rhombohedral YAuSe2 (R-3m) / HSE06 / calculated band gap: 2.44 eV
Pt6Zn2N (Fm-3m) / HISS / calculated band gap: 0.00 eV
RuNiCu (P4mm), on the lattice of CoNiCu / PBEsol+SOC / calculated band gap: 0.00 eV
tetragonal LiAu5Al (P4/mmm) / HSE06 / calculated band gap: 0.00 eV
orthorhombic Ga2BN2P (Imm2), -1% strain applied along the [001] axis / HSEsol / calculated band gap: 2.18 eV
cubic MgYAu2 (Fm-3m) / r2SCAN / calculated band gap: 0.00 eV
tetragonal TiAgZnGa (P4mm) / HSE06 / calculated band gap: 0.00 eV
Cd3Hg2SeTe4 (I-4m2) / PBEsol / calculated band gap: 0.00 eV
T′-lanthanum cuprate, (110) biaxial strain, ε = +2% / HISS / calculated band gap: 0.00 eV
cubic Rb2PbZnF6 (Fm-3m), at p = 7.5 GPa / mTASK / calculated band gap: 6.03 eV
monoclinic ordered Cs0.4Na0.6H (C2/m) / optB88-vdW / calculated band gap: 3.01 eV
Rb2KTlI4 (P2/m) / DD-r2SCANH / calculated band gap: 5.57 eV
CuIn3N2S2 (P-4m2) / TM / calculated band gap: 0.00 eV
tetragonal ordered Ga0.5Al0.5N (P4/mmm), under uniaxial strain of +3% in the [100] direction, other dimensions fixed / HSE06 / calculated band gap: 2.31 eV
La3Au3SbP2H3 (R3) / HSE06 / calculated band gap: 0.55 eV
tetragonal Al4Pb (I4/m) / r2SCAN+rVV10 / calculated band gap: 0.00 eV
BeCdHgTe3 (Cm) / r2SCAN / calculated band gap: 1.10 eV
Lu7InO12 (Pm) / r2SCAN0 / calculated band gap: 5.12 eV
La3PAs2 (Immm) / r2SCAN+SOC / calculated band gap: 0.00 eV
orthorhombic Al2Co3RhNi2 (Fmmm) / PBEsol / calculated band gap: 0.00 eV
hexagonal TiPdGe (P-62m), (0001) biaxial strain, ε = +1.2% / r2SCAN-L / calculated band gap: 0.00 eV
tetragonal TiMoCu2Ge4 (P4mm) / HSE06 / calculated band gap: 0.00 eV
tetragonal Ga2AlNP2 (I-4m2) / LDA (VWN) / calculated band gap: 0.62 eV
trigonal H2Mg2O3 (P-3m1) / DD-RSH-CAM / calculated band gap: 8.40 eV